Crystal  Space group  Case  Method  Remark  Result  expt.
rhombohedral AlAg2NaCl6  R3  +2.4% equibiaxial strain in (10-10)  PBEsol  -  reciprocal of the direction-averaged inverse hole effective mass 3.416 m₀; elastic strain energy 2.224 meV atom⁻¹; average in-plane normal stress (+ tensile, − compressive) 0.896 GPa  -
orthorhombic HgInLaS3  Cmcm  -  PBEsol  -  reciprocal of the direction-averaged inverse hole effective mass 0.518 m₀  -
Te2SbAsCl2  Cm  -  OFR2  -  reciprocal of the direction-averaged inverse hole effective mass 0.697 m₀  -
orthorhombic Hg4PbSeTe4  Imm2  -  PBEsol  -  reciprocal of the direction-averaged inverse hole effective mass 2.183 m₀  -
cubic PbCs2F6  Fm-3m  -  TM  doubtful  reciprocal of the direction-averaged inverse hole effective mass 6.059 m₀  -
rhombohedral SnAt2  R-3m  -  r²SCAN+rVV10+SOC  -  reciprocal of the direction-averaged inverse hole effective mass 0.203 m₀  -
rhombohedral ordered In0.4Al0.6P  R3m  -1.5% equibiaxial strain in (10-10)  PBEsol  -  reciprocal of the direction-averaged inverse hole effective mass 0.307 m₀; elastic strain energy 4.776 meV atom⁻¹; average in-plane normal stress (+ tensile, − compressive) -2.282 GPa  -
MgTa2O6  P42/mnm  +3% uniaxial strain along [110], other dimensions held  r²SCAN+SOC  -  reciprocal of the direction-averaged inverse hole effective mass 2.142 m₀; elastic strain energy 12.26 meV atom⁻¹; applied uniaxial stress (σ > 0 for tension) 11.07 GPa  -
tetragonal In2B3N5  I-4m2  under 8 GPa  TASK  doubtful  reciprocal of the direction-averaged inverse hole effective mass 0.540 m₀  -
triclinic C23H12F3NO6Se4  P-1  in the unit cell of C23H12F3NO6S4  LDA  -  reciprocal of the direction-averaged inverse hole effective mass 2.791 m₀  -
rhombohedral TaLi3S3Te  R3m  -  TASK  -  reciprocal of the direction-averaged inverse hole effective mass 2.099 m₀  -
KYbBr3  Pm-3m  -0.75% biaxial strain in the (111) plane  r²SCAN+SOC  4f levels left out  reciprocal of the direction-averaged inverse hole effective mass 1.383 m₀  -
triclinic C8H8N18O8  P-1  +2% equibiaxial strain in (001)  N12  -  reciprocal of the direction-averaged inverse hole effective mass 6.117 m₀  -
trigonal Al4Ga3InN8  P3m1  uniaxial [0001] strain of +2.25%  r²SCAN  -  reciprocal of the direction-averaged inverse hole effective mass 0.773 m₀; elastic strain energy 6.327 meV atom⁻¹; applied uniaxial stress (σ > 0 for tension) 8.008 GPa  -
monoclinic C7H4NiO2S7  C2/c  under 1 GPa  vdW-DF-cx  doubtful  reciprocal of the direction-averaged inverse hole effective mass 3.169 m₀  -
hexagonal ordered Mo0.5W0.5N2  P-6m2  +2% equibiaxial strain in (11-20)  r²SCAN  -  reciprocal of the direction-averaged inverse hole effective mass 0.434 m₀; elastic strain energy 19.49 meV atom⁻¹; average in-plane normal stress (+ tensile, − compressive) 16.33 GPa  -
orthorhombic H4Hg2N2BrCl  Pmm2  -2.4% equibiaxial strain in (001)  PBEsol  -  reciprocal of the direction-averaged inverse hole effective mass 0.756 m₀; elastic strain energy 3.026 meV atom⁻¹; average in-plane normal stress (+ tensile, − compressive) -1.207 GPa  -
C8H22N2O20  P-1  at 1.5 GPa  rVV10  doubtful: the cell's symmetry or starting geometry may have kept it from a lower structure  reciprocal of the direction-averaged inverse hole effective mass 3.021 m₀  -
anatase TiO2  I41/amd  +3.38% shear strain between [001] and [100]  PBEsol  -  reciprocal of the direction-averaged inverse hole effective mass 1.431 m₀; elastic strain energy 1.891 meV atom⁻¹; shear component of the stress tensor 1.592 GPa  unstrained TiO2 (anatase, I41/amd): hole mass 0.8 m_e (298 K)
tetragonal URb2O4  I4/mmm  -  TASK  -  reciprocal of the direction-averaged inverse hole effective mass 2.791 m₀  -
monoclinic B2SbAs  Cm  uniaxial [100] strain of +2%  r²SCAN  -  reciprocal of the direction-averaged inverse hole effective mass 0.274 m₀; elastic strain energy 4.845 meV atom⁻¹; applied uniaxial stress (σ > 0 for tension) 4.884 GPa  -
triclinic Mo2O2ICl7  P1  -  r²SCAN+rVV10  doubtful  reciprocal of the direction-averaged inverse hole effective mass 3.046 m₀  -
MgSnO3  P4mm  -  r²SCAN  doubtful  reciprocal of the direction-averaged inverse hole effective mass 2.459 m₀  -
monoclinic ScYGe2O7  C2  -  LDA  -  reciprocal of the direction-averaged inverse hole effective mass 1.879 m₀  -